[DFT (r2SCAN)] tetragonal La2Pt4AlGe3 (P-4m2, No. 115), Y replacing La (YLa), 1-in-8 replacement: a = 4.339 Å, cell parameter along the c axis = 10.24 Å, average bond length at the dopant site (16 nearest neighbors) = 3.305 Å, atomic volume change ΔΩ/Ω0 = -0.707 %
[DFT (r2SCAN)] ScPt3Ga3 (R-3): a = 6.753 Å, cell parameter along the c axis = 17.60 Å, calculated density = 12.04 g cm⁻³, avg. NN distance rNN = 2.561 Å, smallest interatomic separation = 2.528 Å
[DFT (r2SCAN)] B2 TiCo, Bi replacing Co (BiCo), 1-in-16 replacement: a = 3.026 Å, average bond length at the dopant site (8 nearest neighbors) = 2.771 Å, atomic volume change ΔΩ/Ω0 = 3.868 %
[hybrid DFT (HSE06)] orthorhombic KTlCdSnTe4 (I222, No. 23): a = 7.349 Å, b-axis length = 8.633 Å, cell parameter along the c axis = 8.705 Å, calculated density = 5.923 g cm⁻³, avg. NN distance rNN = 3.003 Å, smallest interatomic separation = 2.770 Å
[DFT (r2SCAN)] monoclinic HfGe3O8 (P2/m, No. 10): a = 4.510 Å, b-axis length = 2.964 Å, cell parameter along the c axis = 9.075 Å
[DFT (r2SCAN)] rhombohedral Cd6S4SeTe (R3, No. 146), In replacing Cd (InCd) (next to 3 S and 1 Se), 1-in-12 replacement: a = 7.441 Å, cell parameter along the c axis = 20.87 Å, average bond length at the dopant site (4 nearest neighbors) = 2.717 Å, atomic volume change ΔΩ/Ω0 = 1.403 %
[DFT (r2SCAN)] monoclinic SnGe5Se3Te3 (Cm, No. 8), In replacing Ge (InGe) (site 2 of 5), x_In = 6.67%: a = 14.81 Å, b-axis length = 4.115 Å, cell parameter along the c axis = 12.10 Å, average bond length at the dopant site (3 nearest neighbors) = 2.852 Å, atomic volume change ΔΩ/Ω0 = 0.620 %
[DFT (r2SCAN)] tetragonal Hf3GeO8 (I-42m, No. 121), Sc replacing Hf (ScHf) (8-fold site), 1-in-12 replacement: a = 4.988 Å, cell parameter along the c axis = 10.44 Å, average bond length at the dopant site (8 nearest neighbors) = 2.225 Å, atomic volume change ΔΩ/Ω0 = 0.142 %